Calculated properties

HSE06 with spin–orbit coupling predicts that conduction electrons in Rh2O3(II)-type diindium trioxide has a largest ratio of power factor to scattering time at 300 K of 1.8 ×10¹⁰ W/(m K² s), a largest ratio of power factor to scattering time at 600 K of 5.0 ×10¹⁰ W/(m K² s) and a largest ratio of power factor to scattering time at 900 K of 9.1 ×10¹⁰ W/(m K² s).

HSE06 with spin–orbit coupling gives conduction electrons in lutetium vanadate (LuVO4) (space group Cmcm, No. 63) a largest ratio of power factor to scattering time at 300 K of 4.8 ×10¹⁰ W/(m K² s), a largest ratio of power factor to scattering time at 600 K of 12 ×10¹⁰ W/(m K² s) and a largest ratio of power factor to scattering time at 900 K of 19 ×10¹⁰ W/(m K² s).

r2SCAN with spin–orbit coupling predicts that conduction electrons in BiGeTe3 (space group P-31m, No. 162) (remark: The undoped crystal's own electrons and holes change the coefficient by 10 μV/K or more up to 10¹⁸ per cm³ at 300 K, up to 10¹⁹ at 600 K and up to 10¹⁹ at 900 K, and the second set's often at heavier doping and lower temperature too. Those values hang on the gap, and on giving electrons and holes the same relaxation time. r2SCAN usually makes a gap too narrow. HSE06 gives these bands a gap of 0.08 eV) has a maximum S²σ/τ at 300 K for abs(S) ≥ 100 μV/K of 1.2 ×10¹⁰ W/(m K² s) and a maximum S²σ/τ at 600 K for abs(S) ≥ 100 μV/K of 14 ×10¹⁰ W/(m K² s).

r2SCAN with spin–orbit coupling predicts that holes in defect chalcopyrite CdGa2Se4 (space group I-4) has a maximum S²σ/τ at 300 K for abs(S) ≥ 100 μV/K of 11 ×10¹⁰ W/(m K² s).

r2SCAN with spin–orbit coupling gives conduction electrons in In3Rh (space group P42/mnm, No. 136) (remark: The undoped crystal's own electrons and holes change the coefficient by 10 μV/K or more up to 10²¹ per cm³ at 300 K, up to 10²¹ at 600 K and up to 10²¹ at 900 K, and the second set's often at heavier doping and lower temperature too. Those values, of which some even have their sign reversed, hang on the overlap, and on giving electrons and holes the same relaxation time. HSE06 gives these bands no gap) a largest ratio of power factor to scattering time at 300 K of 0.065 ×10¹⁰ W/(m K² s), a largest ratio of power factor to scattering time at 600 K of 0.71 ×10¹⁰ W/(m K² s) and a largest ratio of power factor to scattering time at 900 K of 5.3 ×10¹⁰ W/(m K² s).

r2SCAN with spin–orbit coupling predicts that conduction electrons in Sr7H12Cl2 (space group P-6, No. 174) has a largest ratio of power factor to scattering time at 300 K of 17 ×10¹⁰ W/(m K² s), a largest ratio of power factor to scattering time at 600 K of 32 ×10¹⁰ W/(m K² s) and a largest ratio of power factor to scattering time at 900 K of 38 ×10¹⁰ W/(m K² s).

r2SCAN with spin–orbit coupling predicts that conduction electrons in La3BO3S3 (space group P-1, No. 2) has a largest ratio of power factor to scattering time at 300 K of 5.1 ×10¹⁰ W/(m K² s), a largest ratio of power factor to scattering time at 600 K of 9.8 ×10¹⁰ W/(m K² s) and a largest ratio of power factor to scattering time at 900 K of 14 ×10¹⁰ W/(m K² s).

HSE06 with spin–orbit coupling predicts that conduction electrons in SnCdLi2 (space group F-43m, No. 216) has a largest ratio of power factor to scattering time at 300 K of 15 ×10¹⁰ W/(m K² s), a largest ratio of power factor to scattering time at 600 K of 57 ×10¹⁰ W/(m K² s) and a largest ratio of power factor to scattering time at 900 K of 110 ×10¹⁰ W/(m K² s).

r2SCAN with spin–orbit coupling gives holes in copper zinc silicon selenide (Cu2ZnSiSe4) (space group Pmn21, No. 31) (remark: The undoped crystal's own electrons and holes change the coefficient by 10 μV/K or more up to 10¹⁸ per cm³ at 900 K, and the second set's often at heavier doping and lower temperature too. Those values hang on the gap, and on giving electrons and holes the same relaxation time. r2SCAN usually makes a gap too narrow. HSE06 gives these bands a gap of 1.64 eV) a maximum S²σ/τ at 300 K for abs(S) ≥ 100 μV/K of 4.6 ×10¹⁰ W/(m K² s).

HSE06 with spin–orbit coupling predicts that conduction electrons in ScY5N6 (space group C2/m, No. 12) has a largest ratio of power factor to scattering time at 300 K of 9.5 ×10¹⁰ W/(m K² s), a largest ratio of power factor to scattering time at 600 K of 26 ×10¹⁰ W/(m K² s) and a largest ratio of power factor to scattering time at 900 K of 46 ×10¹⁰ W/(m K² s).

HSE06 with spin–orbit coupling gives holes in GaAgSiO4 (space group I-4, No. 82) a largest ratio of power factor to scattering time at 300 K of 22 ×10¹⁰ W/(m K² s), a largest ratio of power factor to scattering time at 600 K of 26 ×10¹⁰ W/(m K² s) and a largest ratio of power factor to scattering time at 900 K of 23 ×10¹⁰ W/(m K² s).

HSE06 with spin–orbit coupling predicts that conduction electrons in AlGaP2 (space group R3m, No. 160) has a largest ratio of power factor to scattering time at 300 K of 12 ×10¹⁰ W/(m K² s), a largest ratio of power factor to scattering time at 600 K of 36 ×10¹⁰ W/(m K² s) and a largest ratio of power factor to scattering time at 900 K of 78 ×10¹⁰ W/(m K² s).